[r2SCAN+rVV10] a 6-atom Mg cluster on bare ZrN(100), unreacted with the surface (remark: this method missed its lab check; a larger cell may hold a lower, longer shape; the program warned about an electronic state): energy change on going from the flat-lying to the heaped or upright form = 1.39 eV
[r2SCAN with semicore states] In-Zn-O in the amorphous phase (In:Zn at. ratio 5:1), O atom (bonded to 3 In at 2.03 to 2.11 Å), quenched structure 5, no defects (remark: such values missed their lab check; a learned potential made the glass): ¹⁷O quadrupolar coupling constant C_Q = 2.78 MHz
[PBEsol on HSE06 geometries] beta-Ga2O3 (space group C2/m), Zn on Ga's site next to interstitial Li, charge +1, spin 1/2, on the Ga site with 4 O at a mean 1.84 Å, about C1 symmetry: total spin population on the Ga atoms = -0.01 electrons, total spin population on the Li atoms = 0.00 electrons, total spin population on the O atoms = 1.00 electrons, total spin population on the Zn atoms = 0.01 electrons
[ωB97M-V/C-PCM//B3LYP-D4] attack of aqueous F⁻, accompanied by NH₄⁺, that breaks the Si–Si bond of the Si cluster model SiH(OH)₂-SiH₃, reactants plus 3 explicit H2O, preformed etchant complex conc. 1 M, associative mechanism (remark: this method missed its lab check; the change with temperature is unreliable): per-bond log10 TST rate (rate in s⁻¹) for 1 M preassociated etchant at T = 80 °C = 5.2
[DD-r2SCAN] zincblende AlAs (space group No. 216), chromium substituting for aluminum, μ_tot(q = 0) = 3 μB, μ_tot(q = -1) = 4 μB (remark: such barriers missed their lab check, and real ones can be far lower): classical electron trapping barrier from configuration-coordinate potential energy curves, defect charge 0 before capture = 1.94 eV, Marcus barrier height for electron trapping at the defect with charge 0 = 1.27 eV, activation barrier for capture of a hole at charge -1, Marcus model = 1.28 eV
[B3LYP-D4/C-PCM] 1st TS for Si-Ge cleavage with HF₂⁻(aq) as the etching species and the Si(GeH₃)(SiH₃)(OH)-GeH₃ cluster standing in for SiGe, 3 further explicit waters, etchant at 1 mol/L, associative path; at this point: Si-F forms and 2 H transfers: Si–Ge distance to the leaving group = 2.449 Å, imag. freq. (abs. value) = 138 1/cm, Si···F distance for the bond being formed = 2.202 Å, angle θ between the incipient bond and the bond to the leaving group (LG) = 177 °
[rev-vdW-DF2] surface reaction CH₃CH₂CH₃_ads → CH₃CHCH₃_ads + H_ads on Ti₅Si₃(0001), Si/Ti termination (remark: not checked against measurements; the program warned about an electronic state): reaction energy with each species adsorbed separately = -1.77 eV
[PBEsol ΔSCF on r2SCAN+rVV10 geometries] hydroxylated (1̄11) surface of monoclinic HfO₂ (2.3 terminal OH/nm², 2.3 bridging OH/nm², 2.3 H₂O/nm²), Mo atom (bonded to 6 C) of intact adsorbed Mo(CO)6, adsorption density 0.76 nm⁻² (remark: not checked against measurements; less sure for a transition metal in a compound): Mo 3d5/2 BE shift from Mo bonded to 6 C in gaseous hexacarbonylmolybdenum = -0.51 eV
[HISS] silicon vacancy (V_Si) in the vicinity of the Si(001)-HfO₂ interface, 3.0 Å into the Si from interface 2, the lower (001) face of Si against HfO2, at a site bonded to 4 Si (remark: one site in one model; a nearby site is lower; a lower state of another sort isn't counted; not converged with the cell's size; the same calculation in HSE06 missed its lab check): defect level (+2/+1) above EV of silicon = 0.13 eV
[LAK on r2SCAN geometries] a-InGaZnO (In:Ga:Zn = 10:1:1), In atom (bonded to 6 O at 2.08 to 2.44 Å), quenched structure 7, no defects (remark: such values missed their lab check, which had only other elements; a learned potential made the glass): ¹¹⁵In NQCC (C_Q) = -233 MHz
[r2SCAN+rVV10//rev-vdW-DF2] CH3CH2I adsorbed on Ir(111) precovered with 2.9 PF3 per nm², 1.03 nm² cell (remark: the same calculation in rev-vdW-DF2 missed its lab check on clean surfaces): adsorption energy E_ads (negative = bound) = -1.40 eV, adsorption energy penalty vs. the clean surface (positive = weaker binding) = 0.01 eV
[HSE] SiO₂ on the (0001) and (000-1) surfaces of 4H-SiC, Si atom (bonded to 3 C at 1.83 to 1.88 Å and 1 N at 1.90 Å; bonded to the added N; 1.0 Å into the 4H-SiC from the interface at the Si face (0001) of 4H-SiC) at a C dangling bond (backed by three Si, a C adatom over a second-layer C) with N in place of the C (charge +2; 0.1 Å into the 4H-SiC from the interface at the Si face (0001) of 4H-SiC) in a stack (remark: one small model of the interface): ground-state IAO charge of Si = 1.20 e
[r2SCAN+rVV10 on rescaled rev-vdW-DF2 geometries] sub-surface interstitial fluorine below tetragonal MoSi₂(110) with Mo/Si termination, least strongly bound atom of the F adlayer (5.6 nm⁻², 3 per cell), lowest-energy site at a depth of 2.15 to 4.3 Å, other adatoms remaining on the surface (remark: the same calculation in rev-vdW-DF2 missed its lab check on pure metals; run without spin, though it may be magnetic; metastable, as a structure with a displaced host atom lies over 1 eV lower): energy relative to adsorbed F = 5.20 eV
[r2SCAN ΔSCF on r2SCAN+rVV10 geometries] Ge(100)-(2×1) with two H atoms per dimer, one at each end, surface Ge atom (bonded to 3 Ge, and to N of the adsorbate; 0.1 Å above the adsorbate-free surface's top heavy atom) beside the adsorbed product of the step Ge-H* + SiH3(NiPr2) → Ge-NiPr2* + SiH4, adsorption density 0.78 nm⁻² (remark: a 3p hole stands in for the 3d one; the product may have lower forms): Ge 3d5/2 BE (vs. E_vac of the adsorbate-free surface, one-point calibration to experiment) = 33.98 eV, Ge 3d5/2 binding energy shift relative to the substrate peak = 0.33 eV, Ge 3d5/2 initial-state shift vs. the substrate line = 0.13 eV, Ge 3d5/2 core-level shift from the substrate line (final-state part only) = 0.20 eV
[rev-vdW-DF2] reaction Si₂Cl₆* → SiCl₂SiCl₃* + Cl* on Si-terminated CoSi₂(111) precovered with 2.7 (EtCp) per nm², periodic surface cell of 1.49 square nanometres (remark: the barrier may be too high, as the path starts above the reactants' lowest state; the layer rearranges into a higher form than its reference, and a lower one may exist; the barrier may be too low, as DFT didn't follow the whole path): stretched Si-Cl bond length in the TS geometry (bond breaking) = 2.66 Å, magnitude of the TS imaginary frequency with the slab atoms held fixed = 106 1/cm, total net Bader charge of the adsorbed species in the TS geometry = -0.77 e, E_ZPE(TS) − E_ZPE(IS) = -0.06 eV
[r²SCAN] a-InGaZnO (In:Ga:Zn = 1:4:1), O atom (bonded to 1 In, 1 Ga and 1 Zn; to 1 In, 1 Ga and 2 Zn without the defect; 3.99 Å from the defect) at an O vacancy (charge +2; the missing O was bonded to 2 Ga and 1 Zn; nearest metals Zn at 2.0 Å, Ga at 2.3 Å, Ga at 2.6 Å, In at 3.0 Å and Ga at 3.7 Å) (remark: such values missed their lab check; a learned potential made the glass; includes a lasting rearrangement of the glass): ¹⁷O quadrupolar coupling constant C_Q = 5.17 MHz, asymmetry ηQ of the quadrupole coupling tensor = 0.56
[r2SCAN on HSE06 geometries] beta-Si3N4 (space group P63/m), Ir on Si's site, charge 0, spin 1/2, about Cs symmetry, nucleus: N with 2 Si at 1.73 Å and 1 Ir at 2.03 Å, 2.03 Å from the atom with the most spin (remark: in a test radical the isotropic part was over 25% off the all-electron value): ¹⁴N isotropic hyperfine coupling constant = 1.70 MHz, ¹⁴N dipolar HFCC A_dip (A∥ = A_iso + 2A_dip) = 2.90 MHz
[r2SCAN+rVV10] Si₀.₅Ge₀.₅(100)-2×1 with 1 ML of Cl (one on every dimer atom), surface Si atom (bonded to Si and 2 Ge, and to C of the adsorbate; 2.0 Å below the adsorbate-free surface's top heavy atom) beside reacted MgCp2 (turned into C10H10ClMg (with Cl from the slab, on Cl and Si)), adsorption density 0.82 nm⁻² (remark: one random arrangement of the alloy; other products may be lower): bonded Si–Si distance = 2.37 Å, smallest bond length d(Si–Ge) = 2.40 Å, largest bonded Si–Ge distance = 2.49 Å, Si–C bond length to the adsorbate = 1.84 Å
[r²SCAN] rutile SnO₂ (space group No. 136), vanadium substituting for tin, most stable geometry for each charge state (remark: the supercell may bias an open shell's anisotropy; not checked against measurements): biaxial strain coefficient of the formation energy, (001) plane, tensile strain positive, charge state q = 0 = 102 meV/%, formation energy change per unit tensile strain under [100] uniaxial stress, defect charge 0 = 20 meV/%
[r2SCAN with semicore states] a-InGaZnO (In:Ga:Zn = 3:2:1), O atom (bonded to 1 In and 2 Ga at 1.85 to 2.09 Å), quenched structure 8, no defects (remark: such values missed their lab check; a learned potential made the glass): ¹⁷O quadrupolar coupling constant C_Q = 4.79 MHz
[r²SCAN] Zn4SeS3 (space group P-43m), Ge on Zn's site, an ordered alloy: Bader charge on Ge for defect charge state q = +2 = 1.36 e, Bader charge on Ge for defect charge state q = +1 = 1.01 e, Bader charge on Ge for defect charge state q = 0 = 0.84 e
[r²SCAN] an O vacancy near the interface of SiO2 on Si3N4 (model 2), 4.2 Å into the amorphous SiO2 from interface 1, at a site bonded to 2 Si (remark: one site in one model; the same calculation in HSE06 missed its lab check): U_eff (q = +1) = -3.29 eV
[HISS] near-interfacial V_O defect with one F atom added, a-Al₂O₃ on a-SiO₂, d_int = 2.1 Å (in a-Al₂O₃, from interface #1) (remark: one site in one model; not checked against measurements): binding energy of F relative to a free F atom (positive if bound), charge state +1 before and after binding = 7.30 eV, binding energy of F relative to a free F atom (positive if bound), charge state 0 before and after binding = 5.70 eV
[rev-vdW-DF2] a parallel bilayer of Bi2Se3 in AbCaB BcAbC stacking, sites lettered from the bottom, anions in capitals (remark: not checked against measurements; sensitive to the choice of valence shells): energy relative to AbCaB CaBcA stacking = 131.84 meV per unit cell, perpendicular distance between facing atomic planes of neighbouring layers = 3.591 Å
[r²SCAN] layered hexagonal (held flat) ZnO with Cd on 25% of the cation sites, clamped to the wurtzite phase's (0001) plane at +2% biaxial strain, one quasi-random Zn36Cd12O48 cell (remark: not checked against measurements): energy referenced to the wurtzite film = 140.8 meV per formula unit
[r²SCAN] In-Ga-O in the amorphous phase (In:Ga at. ratio 1:1), O atom (bonded to 2 In and 2 Ga; 3.17 Å from the defect) at an O vacancy (charge 0; the missing O was bonded to 1 In and 2 Ga; nearest metals Ga at 1.4 Å, In at 1.9 Å, Ga at 2.2 Å, In at 3.6 Å and Ga at 3.7 Å) (remark: not checked against measurements; a learned potential made the glass; with the core hole its sign may differ): O 1s XPS binding energy shift (initial-state approximation) referenced to the mean of all O sites in the defect-free film = 0.40 eV, ΔEB(O 1s, initial state) with respect to the same site in the defect-free cell = -0.17 eV
[B3LYP-D4/C-PCM with no outer waters] aqueous [Hf(C₄H₃O₆)(H₂O)₅]⁺ ion, dodecahedral, singlet, ligand bound by 1 alcohol O and 2 carboxyl O, protonated at alcohol O; ligand, in any protonation state: L-tartrate: Hf–O (ligand alcohol) bond distance = 2.021 Å, shortest Hf–O(carboxyl) bond length = 2.159 Å, d_max(Hf–O_carboxyl) = 2.187 Å, shortest bond distance between hafnium and an aqua ligand = 2.268 Å, longest Hf–water bond distance = 2.343 Å
[r2SCAN-D4/SMD//B3LYP-D4 with no outer waters and a literature proton hydration energy] reaction [Pt(C₂H₈N₂)(H₂O)₂]²⁺ ⇌ [Pt(C₂H₈N₂)(OH)(H₂O)]⁺ + H⁺ in aqueous solution, ligand, in any protonation state: ethylenediamine (remark: the same calculation in ωB97M-V/SMD missed its lab check; the method's mean absolute error on like measurements is 4.0 log units): pK_a at 25 °C = 2.3
[HSE] wurtzite AlN, manganese substituting for aluminum, charge -1, spin 5/2, about C3v symmetry, nucleus: Mn with 4 N at 2.06 to 2.08 Å, part of the defect and with the most spin (remark: transition-metal guests' couplings missed their lab check; the orbital term is left out, and may be large): isotropic part of the manganese-55 hyperfine interaction = -107 MHz, ⁵⁵Mn dipolar HFC constant (A∥ − A_iso)/2 = 0.13 MHz
[harmonic transition-state theory on RPBE//rev-vdW-DF2] elementary step CH₃CH₂OH* → CH₃CHOH* + H* on CO-covered Ru(0001) with 9.8 preadsorbed CO per nm², periodic surface cell of 1.02 square nanometres (remark: the barrier may be too high, as the path starts above the reactants' lowest state; the reactant is unbound in this method, so this means little): log₁₀ of the forward rate constant kf (s⁻¹) at 200 °C = -4.5, log₁₀ of the forward rate constant kf (s⁻¹) at 300 °C = -1.5, log₁₀ of the forward rate constant kf (s⁻¹) at 400 °C = 0.6
[r2SCAN+rVV10//rev-vdW-DF2] H₂O on CH₂CHCH₂/Rh(111) at a precoverage of 3.0 CH₂CHCH₂/nm², periodic surface cell of 1.01 square nanometres (remark: the same calculation in rev-vdW-DF2 missed its lab check on clean surfaces; the slab's lower magnetic state isn't used; it binds differently on the clean surface): adsorption energy penalty vs. the clean surface (positive = weaker binding) = 0.23 eV
[ωB97M-V/SMD//B3LYP-D4 with no outer waters] aqueous [Y(C₂H₆O₇P₂)(H₂O)₇]⁺ ion, capped square antiprismatic, singlet, ligand bound by 2 phosphoryl O, protonated at alcohol O and phosphoryl O ×2; ligand, in any protonation state: 1-hydroxyethane-1,1-diphosphonate: Y IAO atomic charge = 1.39 e, total IAO partial charge on 1-hydroxyethane-1,1-diphosphonate = -1.31 e, mean q_IAO per H₂O ligand = 0.13 e, q_IAO(most positive H) = 0.437 e